DFT results

## step Ir(acac)3* → Ir(CH3C(O)CC(CH3)O)(acac)2* + H* on the (111) face of iridium precovered by 3.1 C2H5 adsorbates per nm², 1.61 nm² cell, acac: acetylacetonate
harmonic transition-state theory on r²SCAN+rVV10//rev-vdW-DF2 results
remark: the same calculation in rev-vdW-DF2 missed its lab check on clean surfaces' barriers; the barrier may be too high, as the path starts above the reactants' lowest state; may be too fast, as any rise to the separated fragments isn't counted
base-10 logarithm of the forward reaction rate constant in s⁻¹ at 200 °C: 7.2
base-10 logarithm of the forward reaction rate constant in s⁻¹ at 300 °C: 8.1
base-10 logarithm of the forward reaction rate constant in s⁻¹ at 400 °C: 8.8

## Na on Ti's site in amorphous TiB2, mean over sites
r2SCAN results
remark: a learned potential made the glass
q_Bader(Na): 0.77 e
V_B(Na): 6.6 Å^3
Na magmom: 0 μB
minimum interatomic distance to Na: 2.35 angstrom

## clean (110) surface of RuO2, etch step XeF2(g) → 2 F (each on 1 Ru) + Xe (near the surface, with no covalent bond to it) (XeF2 breaking its Xe-F bond), 1.18 nm² cell
r²SCAN+rVV10 results
remark: r2SCAN+rVV10's magnetism here may be an artefact
ΔE_ZPE for the reaction, from isolated reactants to product: 0.05 eV

## monoclinic ZrO2 (P21/c, monoclinic), Au dopant on a Zr site (AuZr), net spin 1 μB at charge +2 and 0 μB at charge +1, in a metastable form at charge +1
HSE06 results
remark: the host also self-traps holes; such barriers missed their lab check, and real ones can be far lower
ΔE_b for hole capture, q = +1 (classical, from potential energy curves along the configuration coordinate): 0.12 eV

## Ti3SiC2 (P63/mmc, hexagonal), Sb dopant on a C site (SbC)
RPBE on r²SCAN geometries results
remark: not checked against measurements
defect formation energy of dissolved Sb, carbon chemical potential from diamond, Sb from its bulk: 6.57 eV

## the aqueous oxidation of the Si-Si bond of SiF-Si at a corner of a ten-atom cage cut from silicon and capped with H, as on a (111) face (a cluster model of silicon) by H2O2 with HF, 3 further explicit waters, etchant at 1 mol/L, its parts already together, multistep oxidation
ωB97M-V/C-PCM//B3LYP-D4 results
remark: this method missed its lab check; a structure keeps a stray imaginary mode
ΔG(separated reactants → intermediate adduct) at 25 °C: 84.8 kJ mol⁻¹

## acetylacetone (enol) adsorbed on bare Si(111), with adatoms and rest atoms (2×2), coverage 0.65 per nm², intact
rev-vdW-DF2//r²SCAN+rVV10 results
remark: the same calculation in r2SCAN+rVV10 missed its lab check; at best metastable, as a reacted form is lower in r2SCAN+rVV10
adsorption energy, negative when adsorption is favourable: -1.75 eV

## gaseous Co(NH2)(cod), name: amido(1,5-cyclooctadiene)cobalt
ωB97M-V without VV10//ωB97X-D3(BJ) results
magnitude of the dipole moment: 2.56 D